[optB88-vdW] W2ReO9 (Cmmm): electronic density of states near the Fermi level (within about 0.4 eV) = 0.138 states/eV per atom